{"formula": "a-InGaZnO₄ obtained at a quenching rate of 270 K ps⁻¹", "case": "Ga atom (bonded to 4 O; 3.20 Å from the defect) at interstitial H (charge -1; as H on metal; nearest metals Ga at 1.6 Å, Zn at 3.0 Å, In at 3.0 Å, Zn at 3.1 Å and Ga at 3.2 Å)", "xc": "LAK on r²SCAN geometries", "remark": "such values missed their lab check; a learned potential made the glass; usually not the lowest form at this charge; includes a lasting rearrangement of the glass", "C_Q(⁷¹Ga) [MHz]": -19.8}
{"formula": "amorphous Ga₂O₃", "case": "Ga atom (bonded to 5 O; 3.24 Å from the defect) at interstitial H (charge -1; as H on metal; nearest metals Ga at 1.6 Å, Ga at 1.7 Å, Ga at 2.5 Å, Ga at 2.6 Å and Ga at 3.2 Å)", "xc": "r²SCAN", "remark": "such values missed their lab check; a learned potential made the glass; usually not the lowest form at this charge", "C_Q(⁷¹Ga) [MHz]": -9.6, "quadrupolar asymmetry parameter ηQ": 0.86}
{"formula": "amorphous 1:3:2 indium-gallium-zinc oxide", "case": "Ga atom (bonded to 4 O; 3.98 Å from the defect) at an O vacancy holding one H (charge +1; as H on metal; the missing O was bonded to 1 Ga and 3 Zn; nearest metals Ga at 1.7 Å, Zn at 2.1 Å, Zn at 2.1 Å, Zn at 2.3 Å and Ga at 3.0 Å)", "xc": "LAK on r²SCAN geometries", "remark": "such values missed their lab check; a learned potential made the glass", "C_Q(⁷¹Ga) [MHz]": 6.6}